Task: estimate the ωB97M(2) with measured sublimation enthalpies result for the reaction NiCp2(g) + 10 NH3(g) → Ni(s) + 10 HCN(g) + 15 H2(g) (remark: the same calculation in ωB97M-V missed its lab check).
Answer: reaction enthalpy at 298 K 16.25 eV

Task: estimate the r2SCAN-D4/SMD//B3LYP-D4 result for Si–Ge bond oxidation by aqueous H₂O₂/HF in the SiH₃-GeH₃ cluster model of SiGe (3 extra explicit H2O, preassociated etchant at 1 mol/L, multistep oxidation) (remark: this method missed its lab check; the change with temperature is unreliable; ωB97M-V's barriers for Ge and SiGe are far above those from measured etch rates).
Answer: log10 of the Eyring rate per bond in s⁻¹ (80 °C, 1 mol/L of preassociated etchant) -1.9

Task: estimate the HSE06 on r2SCAN geometries result for InAlP2 (P-4m2) with Se on 3.12% of the P sites (6.8×10²⁰ cm⁻³) (ordered alloy, periodic array of neutral dopants, at the undoped r2SCAN lattice, no spin-orbit coupling) (remark: not checked against measurements).
Answer: number of free electrons per dopant 1 and calculated band gap of the undoped host 2.267 eV

Task: estimate the r2SCAN on HSE06 geometries result for the complex formed by the H interstitial and Zn replacing Ga in monoclinic gallia (charge +1, spin 1/2, on the Ga site with 4 O at a mean 1.84 Å, about C1 symmetry, nucleus: Zn with 4 O at 1.84 to 2.04 Å, part of the defect, 2.01 Å from the atom with the most spin).
Answer: quadrupole coupling eQVzz/h of ⁶⁷Zn -34.0 MHz and net spin on the atom (in its Voronoi cell) 0.012 electrons

Q: What does PBEsol (partly with r2SCAN force constants) + T-matrix and Boltzmann transport give for Sc replacing In in ZnInGaO₄ (IGZO) (space group R3m, no. 160) (single-mode relaxation time approximation, ordered lattice, neutral defects, n_def = 1e20 cm⁻³, T = 300 K) (remark: the same calculation in r2SCAN missed its lab check; the real, disordered material conducts heat much less well)?
A: The phonon mean free path (below which 50% of the heat is carried) is 180 nm.

Q: What does r2SCAN ΔSCF on r2SCAN+rVV10 geometries give for a surface W atom (bonded to 2 O and 10 W, and to C of the adsorbate; 1.1 Å below the adsorbate-free surface's top heavy atom) beside the adsorbed product of the step AlMe3 → AlMe2* + Me* on W(110) with half a monolayer of O adsorbed at three-fold hollows in a (2×1) pattern (coverage = 0.88/nm2) (remark: its lab check passed, but had no case like this; the product may have lower forms)?
A: The core-level W 4f7/2 binding energy (from the Fermi level, calibrated to one measured line) is 31.86 eV, the core-level W 4f7/2 binding-energy shift (relative to the substrate's own line) is 0.47 eV, the initial-state part of the W 4f7/2 shift (relative to the substrate's own line) is 0.56 eV and the final-state (screening) part of the W 4f7/2 shift (relative to the substrate's own line) is -0.09 eV.

Task: estimate the RPBE + harmonic transition-state theory on rescaled r2SCAN geometries and vibrations result for interstitial B diffusion in Al₃Ni₂ (space group P3̄m1, no. 164) (B on the Ni site with that Ni atom displaced, fastest direction, in the (001) plane, 1 bar each of B₂H₆ and H₂, dilute limit, no compound formation) (remark: not checked against measurements; the lowest interstitial has a host atom off its site, which may take a high barrier to reach; in the undisturbed crystal it would dissolve less, bind to vacancies more strongly and perhaps move faster; reaching this path from the most stable site may cost more; beyond the dilute limit, so only a formal value).
Answer: log10 of the permeability in atoms/(m s) (800 °C) 17.3

Task: estimate the binary-encounter-Bethe (BEB) theory on G0W0 levels//ωB97X-D3(BJ) result for gaseous GeCl2Br (name: bromodichlorogermyl radical) (remark: not checked against measurements).
Answer: electron energy at the peak of the ionization cross section 64 eV

Q: What does HISS give for V_O near the SiO₂/relaxed Si₀.₇₅Ge₀.₂₅(001) interface (SiO₂ (amorphous), 0.0 Å in from interface 1, site with silicon coordination 2, μe at the Si₀.₇₅Ge₀.₂₅ valence band top, energy referred to O₂ molecules) (remark: one site in one model; not checked against measurements)?
A: The formation energy (charge 0) is 4.85 eV.

Q: What does HSE06-D3(BJ)//r2SCAN+rVV10 with a CCSD(T) cluster correction give for the etch step (*O)SiF3 + HF(g) + H2O(g) → *OH + H2O(g) + SiF4(g) (HF breaking the last Si-O back bond, with H2O as the proton's relay; once the site has reacted with 1 HF) on amorphous SiO₂ with an areal fluorine density of 4.1 atoms/nm² (Si site, reactant r(Si-F) = 1.56, 1.57, 1.57 Å and r(Si-O) = 1.61 Å, rupture of the 1.61 Å bond, A_cell = 1.45 nm²) (remark: not checked against measurements; one patch of a glass that a learned potential made; one site of one small amorphous model; the surface is metastable, as it has a lower form)?
A: The co-adsorption energy of both molecules before reaction (negative if bound) is -0.80 eV, the reaction energy (from the separated reactants to the separated products) is -0.19 eV, the reaction energy (from the separated reactants to the adsorbed products, before desorption) is -1.10 eV and the desorption energy of both gaseous products is 0.91 eV.

Q: What does r2SCAN meta-GGA give for C on O's site next to Sc on Hf's site in monoclinic HfO2 (space group P21/c) (charge 0, at a 3-fold site of O, C1 symmetry)?
A: The bond length C-O (at the defect) is 1.399 Å and the net spin moment is 1 μB.

Q: What does r2SCAN meta-GGA give for an ordered alloy formed by replacing 1 out of every 16 Cu atoms with Rh in Cu (copper) (space group Fm3̄m, no. 225) (Cu₁₅Rh, no net charge, symmetry Im-3m, stretched along [110], other stresses zero)?
A: The distance between the Cu-Cu neighbours that the load stretches most (at 8.8% tensile strain) is 2.794 Å and the distance between the Cu-Cu neighbours that the load stretches most (at 10% tensile strain) is 2.835 Å.

Q: What does optB88-vdW//rev-vdW-DF2 give for ZrBr₄* + H* → ZrBr₃* + HBr* on the Si-terminated (021) surface of ZrSi₂, indexed with axes c < a < b (remark: this method puts whole depositions too far uphill)?
A: The reaction energy (each species adsorbed separately) is 1.23 eV.

Q: What does r2SCAN+rVV10 give for a single Mg adatom at an A step (with a square microfacet) of Rh(111) (remark: this method missed its lab check on metal adatoms; the slab's magnetism may be an artefact)?
A: The adsorption energy at the step's foot, from the free atom (negative if bound) is -3.733 eV.

Q: What does HISS give for Os replacing Zn in wurtzite zinc monoxide (spin state with total moment 2 μB for defect charge +2 and 3 μB for defect charge +1, metastable form of the defect at charge +2) (remark: a lower electronic state was found; the spin is unsure; such barriers missed their lab check, and real ones can be far lower)?
A: The classical capture barrier from the configuration-coordinate curves (hole capture at charge +1) is 0.41 eV.

Task: estimate the r2SCAN meta-GGA result for cleavage along a (001) plane doped with P at Si sites in MoSi₂ (moly disilicide) (space group I4/mmm, no. 139) (C11b, P areal density 2.44 atoms/nm², i.e. 1 per 4 primitive cells of the cleavage plane, no net charge, cleavage between layers separated by 1.33 Å, symmetric Si termination) (remark: not checked against measurements).
Answer: change in the relaxed work of separation per P atom (its segregation energy from the crystal to the new surface, negative if it embrittles) -1.05 eV, relative change in the relaxed work of separation (from the pure crystal's) -8.3 % and relaxed work of separation (both faces together) 4.52 J/m²